{"formula": "Mg3Cd2ZnSe6", "sg": "P3m1", "xc": "DFT-PBEsol", "calculated width of the largest electronic gap close to E_F [eV]": 1.112, "calculated energy gap between occupied and unoccupied states [eV]": 1.112}
{"formula": "NbMoS2Se2", "sg": "No. 8", "xc": "HSEsol", "density of states within about 0.2 eV of the Fermi energy [states/eV per atom]": 0.344}